Computed values

[PBEsol] anatase TiO2 with 1 Zn for Ti and 2 interstitial H in 16 formula units, lowest arrangement found, stress-free, space group P1, the ideal anatase cell's axes a ≤ b (remark: the same calculation in r2SCAN+rVV10 missed its lab check): soft-mode frequency along the a axis = 235 cm^-1, soft-mode frequency along the b axis = 235 cm^-1, soft-mode frequency (E ∥ c) = 319 cm^-1, relative contribution of the soft mode to the lattice dielectric constant along a = 0.12, soft-mode share of the b-axis lattice permittivity = 0.23, soft-mode share of the c-axis lattice permittivity = 0.13
[HSE06 on r²SCAN geometries] In-Ga-O in the amorphous phase (In:Ga at. ratio 3:1), O atom (of those within 4 Å) whose 1s level changes most at an O vacancy holding one H (charge +1) (remark: such values missed their lab check; a learned potential made the glass; some sites aren't minima in HSE06; some sites include a lasting rearrangement of the glass): average absolute ¹⁷O quadrupole coupling constant C_Q for the 5 sites where O is bonded to 3 In and 1 Ga = 2.22 MHz, size of the quadrupole coupling C_Q of ¹⁷O, mean over the 7 sites where it's bonded to 4 In = 2.36 MHz
[binary-encounter-Bethe (BEB) theory on G0W0 levels//ωB97X-D3(BJ)] gaseous SbHBr2, name: dibromohydridoantimony (remark: not checked against measurements): electron impact energy at maximum σ_ion = 57 eV
[PBE0-D3(BJ) on r²SCAN+rVV10 geometries] amorphous-phase CaMgSi2O6, reaction Si-O + NH3 → Si-NH2 + H-O of one molecule with one Si-O bond, at one 1.65 Å bond picked for a low product, with the attacked Si bonded to 4 O, and the leaving O to 1 Si and 2 Mg at angles of 113° and 125° to the bond (remark: the same calculation in r2SCAN+rVV10 missed its lab check on reaction energies; a learned potential made the glass; other bonds change too; the search is unsure in glasses with a metal): reaction energy relative to the gas-phase molecule and the pristine glass (negative = exothermic) = -0.15 eV
[PBEsol with a finer k-mesh on r²SCAN+rVV10 geometries] short-circuit capacitor model of (001) HfO2 in the monoclinic P21/c structure, contacted on both sides by RuO2(100) with O termination, 8 cation planes thick, clamped to the polar phase's lattice, twofold axis a along the polar phase's long axis, rutile RuO2 strained to fit the film, single domain (remark: the same calculation in HSE06 missed its lab check; an electrode reconstructed; an interface reacted): electron injection barrier (average of top and bottom contacts) = 2.59 eV, average p-type Schottky barrier height of the two interfaces = 1.46 eV
[HSE06] monoclinic ZrO2 [P2_1/c, no. 14], calcium atom occupying a zirconium lattice site (Ca_Zr), charge -1, spin 1/2, about C1 symmetry, nucleus: Zr with 7 O at 2.04 to 2.24 Å, 2.12 Å from the atom with the most spin (remark: this charge is never the stable one; the isotropic part is numerically unsure by about 3 MHz; the isotropic part lacks core polarization): ⁹¹Zr principal hyperfine coupling constant of smallest magnitude = 11.2 MHz, zirconium-91 principal hyperfine coupling (intermediate in magnitude) = 12.0 MHz, ⁹¹Zr principal hyperfine coupling constant of largest magnitude = 13.4 MHz
[HSE06] sapphire (Al2O3), lithium atom occupying an aluminum lattice site (Li_Al), charge -1, spin 1/2, about C1 symmetry, nucleus: O with 3 Al at 1.87 to 2.01 Å, with the most spin: ¹⁷O Fermi contact term = -51.9 MHz, A_dip(¹⁷O) (A∥ = A_iso + 2A_dip) = -121 MHz, e²qQ/h for ¹⁷O = -12.9 MHz, electric field gradient asymmetry parameter = 0.21, atomic spin population (Voronoi partitioning) = 0.776 electrons, integrated s spin density inside the atomic PAW sphere = 0.012 electrons
[PBEsol (partly with r²SCAN force constants) + T-matrix and Boltzmann transport] cubic ZnTe, silicon atom occupying a tellurium lattice site (Si_Te), charge -2, no free-carrier scattering, 1e20 defects/cm³ (remark: the same calculation in r2SCAN missed its lab check on dopants that give free carriers; the defect's scattering is probably a little low; the change in the bonds probably reaches beyond the atoms calculated): lattice thermal conductivity at 300 K with a boundary scattering length of 20 nm = 2.44 W/m·K, lattice thermal conductivity at 300 K with a boundary scattering length of 100 nm = 4.93 W/m·K, lattice thermal conductivity at 300 K with a boundary scattering length of 1000 nm = 10.3 W/m·K
[r²SCAN+rVV10] amorphous InGaZnO4 with a surface OH density of 6.9 nm⁻², reaction O-H* + ZnMe2 → O-ZnMe* + CH4 (first ligand exchange), 1.16 nm² cell (remark: one patch of a glass that a learned potential made): post-reaction bond distance R(Zn-O) of the newly formed bond = 1.87 Å
[harmonic transition-state theory on rev-vdW-DF2] ligand loss from Ir(acac)(CH3C(O)CHC(CH2)O)* to give Ir(acac)* and CH3C(O)CHC(CH2)O* on Ir(100), acac: acetylacetonate (remark: this method missed its lab check on barriers; the barrier may be far too high, as the path may not begin at the reactant's lowest pose): log10 of the forward rate coefficient in s⁻¹ at 200 °C = 1.5, log10 of the forward rate coefficient in s⁻¹ at 300 °C = 3.9, log10 of the forward rate coefficient in s⁻¹ at 400 °C = 5.5, common logarithm of the rate constant of the back reaction in s⁻¹ per site, at 300 °C and unit coverages = 2.5
[PBEsol] a 5-atom Mn cluster on bare β-Mo2N(001), lowest heaped or upright form: shortest Mn-Mn bond length in the cluster = 2.33 Å, d_min(N_surf) = 1.90 Å, total Bader charge of the cluster = 0.66 e, cluster net spin magnetic moment from Hirshfeld analysis = 10.3 μ_B, metal–support adhesion energy of the whole cluster, with the free cluster held in its adsorbed shape (positive if bound) = 10.82 eV
[r²SCAN] V-for-W substitution in amorphous W36Si14N50, mean over sites (remark: a learned potential made the glass): Bader charge on the V atom = 1.36 e, VB(V) = 9.8 Å³, magnetic moment of the vanadium atom, m(V) = 0.8 μ_B, nearest-neighbor distance of V = 1.99 Å
[ωB97M-V//ωB97X-D3(BJ)] gas-phase dissociative ionization e⁻ + Ni(allyl)(hfac) → Ni(allyl)⁺ + hfac + 2 e⁻, hfac: hexafluoroacetylacetonato (remark: not checked against measurements): Eth (thermochemical, 0 K) = 11.56 eV
[r²SCAN] amorphous indium gallium zinc oxide with an atomic ratio of In:Ga:Zn = 5:1:3, O atom (bonded to 1 In, 1 Ga and 2 Zn; 2.60 Å from the defect) at an O vacancy holding two H (charge 0; as two H on metals; the missing O was bonded to 2 In and 2 Zn; nearest metals In at 2.1 Å, Zn at 2.3 Å, In at 2.4 Å, Zn at 2.6 Å and Zn at 3.7 Å) (remark: such values missed their lab check; a learned potential made the glass): ¹⁷O quadrupole coupling constant (C_Q) = -1.48 MHz, quadrupolar asymmetry parameter ηQ = 0.80
[one-shot HSE06 on r²SCAN+rVV10 orbitals and geometries] unsupported 6-cation-layer slab model of the rutile (P42/mnm) GeO2 (110) surface, 2×1 cell, bare, doped with 2 Al for Ge and 1 O vacancy per 36 Å² cell, dopants in the second cation layer (remark: the same calculation in r2SCAN+rVV10 missed its lab check): segregation energy relative to the film center (negative = favorable) = -0.181 eV per Al
[rev-vdW-DF2] β-Si3N4(0001) with 6.0 NH2/nm² and 6.0 NH/nm², band of the symmetric Si-Cl stretch of Cl bonded to Si (mixed with the skeletal bend at SiH bonded to two Cl and N; one mode per cell) at the reacting site after the step N-H* + SiHCl3 → N-SiHCl2* + HCl, 1.5 nm² cell (remark: the product may have lower forms): mean length of the bonds involved in the stretch = 2.082 Å